Computed values

Calculations on Mg diffusion along the Σ9 (114)[1-10] STGB in bcc Mo with DFT (PBEsol) (remark: the same calculation in r2SCAN missed its lab check) yield a substitutional magnesium energy relative to the most stable magnesium state there of 0.00 eV, an energy difference between the substitutional Mg–vacancy pair on Mo sites and the most stable state of Mg there of 1.36 eV and an energy difference between the Mg interstitial or interstitialcy and the most stable state of Mg there of 1.43 eV.